DFT results

We ran HSE06 on r2SCAN geometries on an O atom (bonded to 1 Ga and 2 Zn; to 2 Ga and 1 Zn without the defect; 3.58 Å from the defect) at an O vacancy holding one H (charge -1; as H on metal; the missing O was bonded to 2 Ga and 1 Zn; nearest metals Ga at 1.7 Å, Ga at 1.8 Å, Zn at 3.1 Å, Zn at 3.3 Å and In at 3.4 Å) in amorphous InGaZnO4 of low density (5.24 g/cm³) (remark: such values missed their lab check; a learned potential made the glass; metals trap two of the electrons, and in HSE06 such forms are almost never as stable as charge +1) and found that its ¹⁷O quadrupole coupling constant (C_Q) is 5.06 MHz.